| Formula | Space group | Case | Functional | Remark | Result |
|---|---|---|---|---|---|
| quartz (silica) | P3₂21, #154 | Re-on-Si substitution (Re_Si), charge +1, spin 1, about C2 symmetry, nucleus: O with 1 Si at 1.66 Å and 1 Re at 1.82 Å, 1.82 Å from the atom with the most spin, mean of 2 alike | r2SCAN on HSE06 geometries | in a test radical the isotropic part was over 25% off the all-electron value | Fermi contact hyperfine coupling a_iso of ¹⁷O -9.90 MHz; ¹⁷O dipolar hyperfine coupling T (A∥ = a_iso + 2T) 5.50 MHz |
| polar orthorhombic hafnia | Pca2₁, #29 | vacancy-Sc pair (V_O–Sc_Hf), charge +2, spin 1/2, on the O site with 3 Hf at a mean 2.10 Å, about C1 symmetry, nucleus: O with 2 Hf at 2.06 to 2.18 Å and 1 Sc at 2.09 Å, 2.73 Å from the atom with the most spin | PBEsol on HSE06 geometries | the electron may be partly the host's own | Fermi contact hyperfine coupling a_iso of ¹⁷O -2.67 MHz; ¹⁷O dipolar hyperfine coupling T (A∥ = a_iso + 2T) -5.87 MHz; atomic spin population (Voronoi partitioning) 0.036 electrons |
| zircon-type hafnium silicate | - | Ti-N pair (Ti_Hf–N_O), charge 0, spin 1/2, about Cs symmetry, nucleus: O with 1 Si at 1.62 Å and 2 Hf at 2.11 to 2.26 Å, 2.84 Å from the atom with the most spin, mean of 2 alike | HSE06 hybrid DFT | - | Fermi contact hyperfine coupling a_iso of ¹⁷O -1.83 MHz; ¹⁷O dipolar hyperfine coupling T (A∥ = a_iso + 2T) -2.41 MHz; atomic spin population (Voronoi partitioning) 0.012 electrons; net p-electron spin within the atom's projector augmented-wave sphere 0.010 electrons |
| baddeleyite (zirconium dioxide) | - | F-Ca pair (F_O–Ca_Zr), charge 0, spin 1/2, on the O site with 3 Zr at a mean 2.09 Å, about C1 symmetry, nucleus: O with 2 Zr at 2.06 to 2.14 Å, 1 O at 2.13 Å and 1 Ca at 2.36 Å, with the most spin | r2SCAN on HSE06 geometries | this charge is never the stable one; in a test radical the isotropic part was over 25% off the all-electron value | Fermi contact hyperfine coupling a_iso of ¹⁷O -79.6 MHz; ¹⁷O dipolar hyperfine coupling T (A∥ = a_iso + 2T) -91.2 MHz |
| β-Ga2O3 | C2/m | F on O's site next to Li on Ga's site, charge +2, spin 3/2, on the Ga site with 4 O at a mean 1.84 Å and the O site with 4 Ga at a mean 2.01 Å, about Cs symmetry, nucleus: O with 1 Li at 1.89 Å and 2 Ga at 1.89 to 2.02 Å, 2.99 Å from the atom with the most spin, mean of 2 alike | r2SCAN on HSE06 geometries | the ground state is unsure; in a test radical the isotropic part was over 25% off the all-electron value | Fermi contact hyperfine coupling a_iso of ¹⁷O -34.4 MHz; ¹⁷O dipolar hyperfine coupling T (A∥ = a_iso + 2T) -38.6 MHz |
| magnesium oxide (MgO) | Fm3̄m, #225 | N-B pair (N_O–B_Mg), charge -1, spin 1/2, about Cs symmetry, nucleus: O with 6 Mg at 2.02 to 2.12 Å, 4.02 Å from the atom with the most spin | DD-PBE0 on HSE06 geometries | this charge is never the stable one | Fermi contact hyperfine coupling a_iso of ¹⁷O -6.47 MHz; ¹⁷O dipolar hyperfine coupling T (A∥ = a_iso + 2T) -0.55 MHz; ¹⁷O C_Q 0.38 MHz; atomic spin population (Voronoi partitioning) 0.004 electrons |
| corundum (aluminum oxide) | - | Co at an interstitial site (Coᵢ), charge 0, spin 1/2, about C1 symmetry, nucleus: O with 4 Al at 1.89 to 2.00 Å and 1 Co at 2.24 Å, 2.24 Å from the atom with the most spin | PBEsol on HSE06 geometries | this charge is never the stable one | Fermi contact hyperfine coupling a_iso of ¹⁷O -35.8 MHz; ¹⁷O dipolar hyperfine coupling T (A∥ = a_iso + 2T) -5.16 MHz; ¹⁷O C_Q 1.94 MHz; atomic spin population (Voronoi partitioning) 0.030 electrons |
| ordered Hf₀.₅Zr₀.₅O₂ | Pc, #7 | H-Y pair (Hᵢ–Y_Zr), polar orthorhombic phase, Hf and Zr in alternate (001) planes, charge -1, spin 1/2, about C1 symmetry, nucleus: O with 1 H at 1.01 Å, 2 Hf at 2.11 to 2.25 Å and 1 Y at 2.36 Å, 3.32 Å from the atom with the most spin | r2SCAN on HSE06 geometries | this charge is never the stable one; in a test radical the isotropic part was over 25% off the all-electron value | Fermi contact hyperfine coupling a_iso of ¹⁷O -88.9 MHz; ¹⁷O dipolar hyperfine coupling T (A∥ = a_iso + 2T) -11.5 MHz |
| bixbyite indium(III) oxide | Ia3̄, #206 | Br-on-O substitution (Br_O), charge +2, spin 1/2, about C1 symmetry, nucleus: O with 4 In at 2.12 to 2.25 Å, 2.69 Å from the atom with the most spin | DD-PBE0 on HSE06 geometries | - | Fermi contact hyperfine coupling a_iso of ¹⁷O -7.04 MHz; ¹⁷O dipolar hyperfine coupling T (A∥ = a_iso + 2T) -10.5 MHz; ¹⁷O C_Q -2.15 MHz; atomic spin population (Voronoi partitioning) 0.058 electrons |
| wurtzite zinc oxide | P6₃mc, #186 | S-on-O substitution (S_O), charge +1, spin 1/2, about C1 symmetry, nucleus: O with 4 Zn at 1.94 to 2.00 Å, 3.27 Å from the atom with the most spin, mean of 2 alike | r2SCAN on HSE06 geometries | this charge is never the stable one; not fully relaxed; probably depends on the cell's size; sensitive to the k-mesh; in a test radical the isotropic part was over 25% off the all-electron value | Fermi contact hyperfine coupling a_iso of ¹⁷O -6.37 MHz; ¹⁷O dipolar hyperfine coupling T (A∥ = a_iso + 2T) -7.21 MHz |
| hexagonal lanthana | - | Bi-on-La substitution (Bi_La), charge +1, spin 1/2, about C3v symmetry, nucleus: O with 1 Bi at 2.14 Å and 3 La at 2.48 to 2.61 Å, with the most spin, mean of 3 alike | DD-PBE0 on HSE06 geometries | this charge is never the stable one | Fermi contact hyperfine coupling a_iso of ¹⁷O -31.4 MHz; ¹⁷O dipolar hyperfine coupling T (A∥ = a_iso + 2T) -31.3 MHz; ¹⁷O C_Q -6.15 MHz; atomic spin population (Voronoi partitioning) 0.191 electrons |